Compound; Symmetry; Functional; Computed min. direct gap [eV]
As1 Be1 P1 Si1; Cc; DFT-r2SCAN; 1.35